Simulation summary

compound	symmetry	system	theory	result
Eu3Ge4Ir4	I-43m	-	r²SCAN	stiffness coefficient c11 204 GPa; stiffness coefficient c12 95.4 GPa; stiffness coefficient c44 49.6 GPa
OScY2Zr	P4/mmm	-	r²SCAN	yttrium electric field gradient (Vzz) 4.61 ×10²¹ V/m²; η of the EFG at Y 0.43; scandium electric field gradient (Vzz) 2.02 ×10²¹ V/m²; η of the EFG at Sc 0.00; absolute value of eQV_zz/h at the scandium nucleus 10.7 MHz; highest nuclear quadrupole resonance frequency of scandium 2.30 MHz
NbTa2Zr	P4/mmm	-	r²SCAN	optical dielectric constant (real part, 633 nm) -8.5; imaginary part of the relative permittivity at 633 nm 15
Ca3S4Sr	Cmmm	-	r2SCAN shifted to the HSE06 gap	lowest photon energy with direct absorption coefficient α_dir ≥ 1 μm⁻¹ 4.10 eV; calculated E_onset − Eg 0.70 eV; lowest photon energy with direct absorption coefficient α_dir ≥ 10 μm⁻¹ 4.25 eV; 589 nm absorption coefficient due to k-conserving transitions 0.00 per μm; ideal solar cell efficiency for a 0.5 μm thick absorber with direct absorption only 0.0 %
Na3PaPu3Te8	R-3m	-	r2SCAN+rVV10	maximum spin moment within an atomic sphere 4.98 μB
Hf3Zr2Ni2	C2/m	-	r²SCAN	R at λ = 450 nm 53 %; R at λ = 550 nm 53 %; R at λ = 633 nm 58 %; R at λ = 650 nm 59 %
NaO8S2Tm	P2_1/m	-	r2SCAN shifted to the HSE06 gap	refractive index at 589 nm for light polarized along b 1.61; n(589 nm) at 32° from the a axis 1.62; refractive index (589 nm, 39° from c) 1.67
Eu2MgNpO6	C2/m	237Np Mössbauer spectrum	r²SCAN	δ(Np) relative to NpAl2 -41 mm/s
Sn4Sr3Zn4	Immm	-	r²SCAN	DOS at EF 0.26 per eV per atom
strontium tellurate	C2/c	-	r²SCAN	hole effective mass mh* at 2° from [100] 1.4 m₀; hole mass along the b-axis 7.3 m₀; valence-band hole effective mass at an angle of 2° to the reciprocal axis c* 21 m₀
C5H6LiN3O3	P21/c	-	r2SCAN+rVV10	electron band mass 10.00 m₀
AlGe4Hf2	P-4m2	-	r²SCAN	Bader partial charge averaged over Hf sites 1.51 e; Bader partial charge averaged over Al sites 1.49 e; Bader partial charge averaged over Ge sites -1.13 e
CrNiRuGa	F-43m	-	r²SCAN	magnetization M 0.76 μB per atom
AcBiO6Ra2	R-3	-	r²SCAN	splitting of the top two valence bands 0.00 eV
Cu3Ni2O6Rh	C2/m	-	r2SCAN+U	unscreened plasma frequency 1.98 eV; Fermi-surface rms average of vF 2.01 ×10⁵ m/s; resistivity–mean free path product (ρλ) 27.0 ×10⁻¹⁶ Ω m²; ωp,min 1.76 eV; ωp,max 2.16 eV; figure of merit ρλ along the optimal transport axis 23.6 ×10⁻¹⁶ Ω m²
HgLi2O12P4	P2_1/c	-	r²SCAN	density of states effective mass for electrons 1.0 m₀; conduction-band effective DOS at 300 K 2.7e+19 cm^-3; CB1–CB2 separation 0.32 eV; hole eff. mass 13 m₀; hole density-of-states effective mass 14 m₀; Nv at 300 K 1.3e+21 cm^-3